trigonal SiO2 (space group P3121), low-quartz structure, compression ∥ [10-10], zero lateral and shear stresses by r2SCAN → distance between the Si-O neighbours that the load stretches most (at 22% compressive strain) 1.626 Å, distance between the Si-O neighbours that the load stretches most (at 23% compressive strain) 1.629 Å, distance between the Si-O neighbours that the load stretches most (at 24% compressive strain) 1.633 Å